HSE06 run on α-quartz SiO₂, interstitial Na complexed with Hf replacing Si, charge 0, spin 1/2, about C1 symmetry, nucleus: O with 1 Si at 1.59 Å, 1 Hf at 2.03 Å and 1 Na at 2.25 Å, 2.03 Å from the atom with the most spin (remark: this charge is never the stable one) finished: smallest-magnitude principal value of the ¹⁷O hyperfine tensor = -14.4 MHz, ¹⁷O A-tensor eigenvalue of intermediate magnitude = -15.8 MHz, ¹⁷O HFC principal value Aii (greatest in magnitude) = -26.0 MHz, core-polarization contribution to the ¹⁷O isotropic hyperfine coupling constant = 1.85 MHz